Computed values

Task: estimate the rev-vdW-DF2 result for the band of the O-H stretch of weakly hydrogen-bonded OH bonded to Si (the lower in wavenumber of 2 such; one mode per cell) at the reacting site before the step Ga-O-H* + HfCl4 → Ga-O-HfCl3* + HCl (earlier: GaMe3 binds at O-H and loses Me as CH4, then H2O replaces the grafted group's Me with OH, releasing CH4 (twice)) on OH-terminated α-cristobalite SiO2(101) with 4.9 single Si-OH groups per nm² (1.6 nm² surface cell).
Answer: mean bond distance of the stretching bonds 0.980 Å

Task: estimate the rev-vdW-DF2 result for the band of the Ge-O stretch of OH bonded to Ge (3 modes per cell) at the reacting site before the step O-H* + MoO2Cl2 → O-MoO2Cl* + HCl on Ge(100)-(2×1):H,OH (one of each per dimer, OH at the same end of every dimer in a row) (1.3 nm² surface cell).
Answer: mean bond distance of the stretching bonds 1.837 Å

Task: estimate the rev-vdW-DF2 result for the band of the antisymmetric Si-C stretch of C bonded to four Si (mixed with the rock of SiH2 bonded to C and Cl; the higher in wavenumber of 2 such; one mode per cell) at the reacting site after the step SiH2Cl2(g) → SiH2Cl* + Cl* (at the two atoms of one dimer (bare Si and bare C)) on otherwise H-covered Si(001)-2×1 (2.4 nm² cell) (remark: the product may have lower forms).
Answer: mean bond distance of the stretching bonds 1.994 Å

Task: estimate the r2SCAN+rVV10 result for the band of the Si-Cl stretch of Cl bonded to Si (one mode per cell) at the reacting site before the step Cl* + H* → HCl(g) (at neighbouring atoms of two dimers in one row (Si-Cl and Si-H)) on otherwise clean Si0.25Ge0.75(001)-2×1 (2.5 nm² surface cell).
Answer: mean bond distance of the stretching bonds 2.092 Å and Cartesian harmonic force constant k coupling the two atoms along their bond 12.6 eV/Å²

Q: What does r2SCAN+rVV10 give for the band of the symmetric In-C stretch of CH3 bonded to In (one mode per cell) at the reacting site after the step O-H* + InMe3 → O-InMe2* + CH4 on hydroxyl-terminated monoclinic HfO2(-111) with 2.3 terminal and 2.3 bridged OH per nm² (1.3 nm² surface cell) (remark: the product may have lower forms)?
A: The mean bond distance of the stretching bonds is 2.158 Å.

Task: estimate the r2SCAN+rVV10 result for the band of the symmetric N-H stretch of NH2 bonded to Hf (the higher in wavenumber of 2 such; one mode per cell) at the reacting site after the step N-H* + N-Hf(NH2)3* → (N)2Hf(NH2)2* + NH3 (earlier: HfCl4 binds at N-H and loses Cl as HCl, then NH3 replaces the grafted group's Cl with NH2, releasing HCl (three times)) on β-Si3N4(0001) with 6.0 NH2 and 6.0 NH per nm² (1.5 nm² cell) (remark: the product may have lower forms).
Answer: mean bond distance of the stretching bonds 1.012 Å and Cartesian harmonic force constant k coupling the two atoms along their bond 41.7 eV/Å²

Task: estimate the DFT (PBEsol) result for the band of the antisymmetric Ga-C stretch of CH3 bonded to Ga (one mode per cell) at the reacting site before the step O-GaMe2* + H2O → O-GaMe(OH)* + CH4 (earlier: GaMe3 binds at O-H and loses Me as CH4) on a-InGaZnO4 surface at a coverage of 6.9 OH/nm² (1.2 nm² surface cell) (remark: one small patch, and a learned potential made the glass).
Answer: mean bond distance of the stretching bonds 1.951 Å

Task: estimate the DFT (PBEsol) result for the band of the Si-H stretch of SiH bonded to three Ru (one mode per cell) at the reacting site before the step SiH2* → SiH* + H* (earlier: SiH4 dissociates at its bond to H, then the fragment gives H to the face) on bare Ru(0001) (1.0 nm² cell) (remark: one H had left the Si atom beforehand, which the equation doesn't show).
Answer: mean bond distance of the stretching bonds 1.506 Å

Task: estimate the r2SCAN+rVV10 result for the band of the C-H stretch of CH bonded to three C (16 modes per cell) on diamond (111) slab with every top-layer C capped by a single H (0.9 nm² surface cell).
Answer: mean bond distance of the stretching bonds 1.106 Å and Cartesian harmonic force constant k coupling the two atoms along their bond 26.4 eV/Å²

Q: What does rev-vdW-DF2 give for the band of the antisymmetric C-H stretch of CH3 bonded to Si (6 modes per cell) at the reacting site after the step SiHMe3 → SiMe3* + H* on bare Ir(111) (1.0 nm² cell) (remark: the product may have lower forms)?
A: The mean bond distance of the stretching bonds is 1.105 Å.

Q: What does rev-vdW-DF2 give for the band of the antisymmetric Mo-C stretch of C bonded to three Mo and O (mixed with the skeletal bend at C bonded to three Mo and O; one mode per cell) at the reacting site after the step W(CO)6 → W(CO)5* + CO* on bare Mo(110) (1.1 nm² cell) (remark: the product may have lower forms)?
A: The mean bond distance of the stretching bonds is 2.313 Å.

Task: estimate the DFT (PBEsol) result for the band of the antisymmetric Si-C stretch of CH3 bonded to Si (mixed with the rock of CH3 bonded to Si; 2 modes per cell) at the reacting site after the step SiMe3(NMe2) → SiMe3* + NMe2* on bare Al(111) (1.1 nm² cell) (remark: the product may have lower forms).
Answer: mean bond distance of the stretching bonds 1.888 Å